Simulation summary

formula  symmetry  system  method  remark  result  lab value
Cs4BiNbBr12  R-3m, rhombohedral  in the Cs4BiNbI12 lattice  GGA-PBE  -  mean distance to the nearest neighbour 2.942 Å; mean distance from the Br site to its first shell of neighbours 2.726 Å  -
Cs2SnBr2I4  Imm2, orthorhombic  uniaxially strained by +0.8% along [001]  GGA-PBE  -  energy relative to the unstrained cell 0.073 meV/atom; uniaxial stress, positive in tension 0.071 GPa  -
SiO2  P6222, hexagonal  -  TPSS  -  mean electron mass 0.51 m_e  SiO2 (amorphous): electron mass = 0.5 m_e (film, tunnelling effective mass, thermally grown thin oxide, Fowler-Nordheim tunnelling)
ordered RuGe0.75Si0.25  R3, rhombohedral  -1% biaxial strain parallel to (0001)  PBE0@PBE  doubtful: the step to a band edge, which was taken from another method's bands, may not hold here  calculated smallest direct gap 0.851 eV  -